Computed values

Q: What does r2SCAN+rVV10 give for CsRbNaCl₃ (P2₁/m)?
A: The m_h* (∥ a) is 0.89 m_e and the b-axis hole mass m_h,b is 8.8 m_e.